Simulation summary

Compound; Case; Method; Remark; IIR per cell (E ⊥ surface) [km/mol]
amorphous SiO2 with a surface OH density of 4.1 nm⁻²; "band of the rock of CH3 bonded to Si (mixed with the antisymmetric Si-C stretch of CH3 bonded to Si; the 3rd highest in wavenumber of 3 such; one mode per cell) at the reacting site after the step O-H* + SiMe3(NEt2) → O-SiMe2(NEt2)* + CH4, 1.5 nm² cell"; r²SCAN+rVV10; "not checked against measurements; one small patch, and a learned potential made the glass; the product may have lower forms"; 0.9